Calculated properties

Formula & System & Method & Remark & Result \\
\hline
Ag in the Σ = 5 (310) symmetric tilt boundary of fcc Cu, tilt axis [001] & substitutional (Cu replaced), solute loading 1.24 atoms per nm² & LAK + Landauer transport & the same calculation in r2SCAN missed its lab check on pure metals' clean boundaries & solute contribution to the specific grain boundary resistance 0.007 fΩ m²; resistance-area product 0.164 fΩ m²; mean electron reflectance 15.8 %; areal Landauer conductance 0.9615 ×10¹⁵ S/m² \\
Ti at a (10-13)[1-210] STGB in hcp Ru & substitutional (Ru replaced), solute loading 4.5 atoms per nm² & LAK + Landauer transport & the same calculation in r2SCAN missed its lab check on pure metals' clean boundaries; may not be converged & solute contribution to the specific grain boundary resistance 0.188 fΩ m²; resistance-area product 0.507 fΩ m²; mean electron reflectance 47.2 %; areal Landauer conductance 0.9315 ×10¹⁵ S/m² \\
W at the Σ3 (111)[1-10] symmetric tilt grain boundary in bcc Mo & substituting for Mo, 5.82 solute atoms per nm² & LAK + Landauer transport & the same calculation in r2SCAN missed its lab check on pure metals' clean boundaries; the solute hardly binds there; the solute's site lies off the boundary plane; may not be converged & solute contribution to the specific grain boundary resistance 0.047 fΩ m²; resistance-area product 0.854 fΩ m²; mean electron reflectance 49.8 %; areal Landauer conductance 0.5836 ×10¹⁵ S/m² \\
S solute at the Σ9 (221)[1-10] STGB in fcc Ir & substitutional (Ir replaced), solute loading 1.13 atoms per nm² & LAK + Landauer transport & the same calculation in r2SCAN missed its lab check on pure metals' clean boundaries; may not be converged & solute contribution to the specific grain boundary resistance 0.052 fΩ m²; resistance-area product 0.726 fΩ m²; mean electron reflectance 58.3 %; areal Landauer conductance 0.8025 ×10¹⁵ S/m² \\
substitutional Zn on Al sites at the Σ3 (112)[1-10] STGB in CsCl-structured RuAl & segregant areal density 2.29 nm^-2 & LAK + Landauer transport & the same calculation in r2SCAN missed its lab check on pure metals' clean boundaries; may not be converged & solute contribution to the specific grain boundary resistance 0.046 fΩ m²; resistance-area product 0.743 fΩ m²; mean electron reflectance 50.4 %; areal Landauer conductance 0.6775 ×10¹⁵ S/m² \\
F at the asymmetric 52.2° grain boundary (3 -4 0)/(2 -11 10) (Σ75) in fcc Rh & lowest arrangement found, 3.69 solute atoms per nm² & LAK + Landauer transport & the same calculation in r2SCAN missed its lab check on pure metals' clean boundaries; the solute changed the boundary's structure & solute contribution to the specific grain boundary resistance 0.144 fΩ m²; resistance-area product 0.546 fΩ m²; mean probability of electron backscattering into the (3 -4 0) grain for incidence from that grain 56.3 %; mean probability of electron backscattering into the (2 -11 10) grain for incidence from that grain 55.9 %; areal Landauer conductance 1.028 ×10¹⁵ S/m² \\
Si substituting for Co at the asymmetric 61.9° grain boundary (1 -5 5)/(-7 -1 1) (Σ17) in fluorite CoSi2 & antisites at 1.98 at./nm² in the lowest-energy distribution found & PBEsol + Landauer transport & the same calculation in r2SCAN missed its lab check on pure metals' clean boundaries; includes any change in the boundary's own structure; a lower structure may exist; may not be converged & solute contribution to the specific grain boundary resistance -1.274 fΩ m² \\
substitutional Ta on Al sites at the Σ3 (112)[1-10] STGB in CsCl-structured NiAl & segregant areal density 4.98 nm^-2 & r2SCAN + Landauer transport & this method missed its lab check on pure metals' clean boundaries; may not be converged & solute contribution to the specific grain boundary resistance 0.795 fΩ m²; resistance-area product 1.09 fΩ m²; mean electron reflectance 53.2 %; areal Landauer conductance 0.4897 ×10¹⁵ S/m² \\